Computed values

## MgZn2O3 (I-4m2), under biaxial strain of -1.5% in the (110) plane
PET-MAD-S 1.6 (machine-learned potential) results
energy relative to the unstrained cell: 1.742 meV/atom
mean in-plane stress, positive in tension: -1.621 GPa